DFT results

AlGaPdRu in Pmmm, #47 by DFT-r2SCAN -> mean atoms-in-molecules (AIM) charge on Ru -1.36 e, mean atoms-in-molecules (AIM) charge on Pd -1.17 e, mean atoms-in-molecules (AIM) charge on Ga 0.54 e, mean atoms-in-molecules (AIM) charge on Al 1.99 e
Zn11Eu in I4_1/amd, #141 by DFT-r2SCAN -> mean atoms-in-molecules (AIM) charge on Eu 1.30 e, mean atoms-in-molecules (AIM) charge on Zn -0.12 e
Y2Ni4RuGe3 in P-4m2 by DFT-r2SCAN -> mean atoms-in-molecules (AIM) charge on Y 1.76 e, mean atoms-in-molecules (AIM) charge on Ni -0.46 e, mean atoms-in-molecules (AIM) charge on Ru -0.42 e, mean atoms-in-molecules (AIM) charge on Ge -0.42 e
Ga2CaTe4 in I-4, #82 by r²SCAN+rVV10 -> mean atoms-in-molecules (AIM) charge on Ca 1.52 e, mean atoms-in-molecules (AIM) charge on Ga 0.70 e, mean atoms-in-molecules (AIM) charge on Te -0.73 e
NaGdS2O8 in P2_1/m, #11 by DFT-r2SCAN -> mean atoms-in-molecules (AIM) charge on Na 0.91 e, mean atoms-in-molecules (AIM) charge on Gd 2.31 e, mean atoms-in-molecules (AIM) charge on S 4.09 e, mean atoms-in-molecules (AIM) charge on O -1.43 e
SnAu2AgTe4 in I-42m, #121 by r²SCAN+rVV10 -> mean atoms-in-molecules (AIM) charge on Ag 0.11 e, mean atoms-in-molecules (AIM) charge on Au -0.26 e, mean atoms-in-molecules (AIM) charge on Sn 0.74 e, mean atoms-in-molecules (AIM) charge on Te -0.08 e
Ba4YSn3O12 in Im-3m by DFT-r2SCAN -> mean atoms-in-molecules (AIM) charge on Ba 1.59 e, mean atoms-in-molecules (AIM) charge on Y 2.21 e, mean atoms-in-molecules (AIM) charge on Sn 2.56 e, mean atoms-in-molecules (AIM) charge on O -1.35 e
Fe2Sr2BaN4 in Immm, #71 by DFT-r2SCAN -> mean atoms-in-molecules (AIM) charge on Ba 1.47 e, mean atoms-in-molecules (AIM) charge on Sr 1.49 e, mean atoms-in-molecules (AIM) charge on Fe 0.79 e, mean atoms-in-molecules (AIM) charge on N -1.51 e
Nb2Mn3Pt4 in C2/m by DFT-r2SCAN -> mean atoms-in-molecules (AIM) charge on Nb 1.23 e, mean atoms-in-molecules (AIM) charge on Mn 0.65 e, mean atoms-in-molecules (AIM) charge on Pt -1.11 e
BaRhIn6 in P4/mmm by DFT-r2SCAN -> mean atoms-in-molecules (AIM) charge on Ba 1.21 e, mean atoms-in-molecules (AIM) charge on Rh -0.97 e, mean atoms-in-molecules (AIM) charge on In -0.04 e
SnHPO4 in P21/c by r²SCAN+rVV10 -> mean atoms-in-molecules (AIM) charge on Sn 1.55 e, mean atoms-in-molecules (AIM) charge on H 0.67 e, mean atoms-in-molecules (AIM) charge on P 3.87 e, mean atoms-in-molecules (AIM) charge on O -1.52 e
Ir3NiSr2As4 in P-4m2, #115 by DFT-r2SCAN -> mean atoms-in-molecules (AIM) charge on Sr 1.40 e, mean atoms-in-molecules (AIM) charge on Ni 0.08 e, mean atoms-in-molecules (AIM) charge on Ir -0.73 e, mean atoms-in-molecules (AIM) charge on As -0.17 e
PdRuLa4 in C2/c, #15 by DFT-r2SCAN -> mean atoms-in-molecules (AIM) charge on La 0.90 e, mean atoms-in-molecules (AIM) charge on Ru -1.66 e, mean atoms-in-molecules (AIM) charge on Pd -1.93 e
MoCsH2Cl8 in P-1, #2 by r²SCAN+U+rVV10 -> mean atoms-in-molecules (AIM) charge on Cs 0.89 e, mean atoms-in-molecules (AIM) charge on Mo 2.18 e, mean atoms-in-molecules (AIM) charge on H 0.37 e, mean atoms-in-molecules (AIM) charge on Cl -0.47 e
C10H12N2O11S2U in P-1, #2 by r²SCAN+rVV10 -> mean atoms-in-molecules (AIM) charge on N -1.37 e, mean atoms-in-molecules (AIM) charge on H 0.30 e, mean atoms-in-molecules (AIM) charge on U 3.12 e, mean atoms-in-molecules (AIM) charge on C 0.21 e, mean atoms-in-molecules (AIM) charge on O -1.30 e, mean atoms-in-molecules (AIM) charge on S 4.07 e
CuSi3P4 in Fmm2, #42 by DFT-r2SCAN -> mean atoms-in-molecules (AIM) charge on Cu 0.27 e, mean atoms-in-molecules (AIM) charge on Si 1.92 e, mean atoms-in-molecules (AIM) charge on P -1.50 e
ScCu2GdO2Se2 in P4mm, #99 by DFT-r2SCAN -> mean atoms-in-molecules (AIM) charge on Gd 2.03 e, mean atoms-in-molecules (AIM) charge on Cu 0.35 e, mean atoms-in-molecules (AIM) charge on Sc 2.05 e, mean atoms-in-molecules (AIM) charge on O -1.35 e, mean atoms-in-molecules (AIM) charge on Se -1.04 e
ZnAg3Y2 in Fmmm, #69 by DFT-r2SCAN -> mean atoms-in-molecules (AIM) charge on Y 1.65 e, mean atoms-in-molecules (AIM) charge on Ag -0.95 e, mean atoms-in-molecules (AIM) charge on Zn -0.46 e
Sn4Co6La in P-6m2, #187 by DFT-r2SCAN -> mean atoms-in-molecules (AIM) charge on La 1.44 e, mean atoms-in-molecules (AIM) charge on Co -0.14 e, mean atoms-in-molecules (AIM) charge on Sn -0.16 e
sodium yttrium sulfate in P2_1/m, #11 by DFT-r2SCAN -> mean atoms-in-molecules (AIM) charge on Na 0.91 e, mean atoms-in-molecules (AIM) charge on Y 2.37 e, mean atoms-in-molecules (AIM) charge on S 4.10 e, mean atoms-in-molecules (AIM) charge on O -1.44 e
La3Zn2Ga3 in Cmcm by DFT-r2SCAN -> mean atoms-in-molecules (AIM) charge on La 1.31 e, mean atoms-in-molecules (AIM) charge on Zn -0.52 e, mean atoms-in-molecules (AIM) charge on Ga -0.96 e
Pt7Ge in Fm-3m, #225 by DFT-r2SCAN -> mean atoms-in-molecules (AIM) charge on Pt -0.12 e, mean atoms-in-molecules (AIM) charge on Ge 0.82 e
Li2Cs2GeS4 in P-1, #2 by r²SCAN+rVV10 -> mean atoms-in-molecules (AIM) charge on Cs 0.81 e, mean atoms-in-molecules (AIM) charge on Li 0.88 e, mean atoms-in-molecules (AIM) charge on Ge 1.42 e, mean atoms-in-molecules (AIM) charge on S -1.20 e
Ga2Zn2Hf3 in Immm, #71 by DFT-r2SCAN -> mean atoms-in-molecules (AIM) charge on Hf 1.16 e, mean atoms-in-molecules (AIM) charge on Zn -0.66 e, mean atoms-in-molecules (AIM) charge on Ga -1.07 e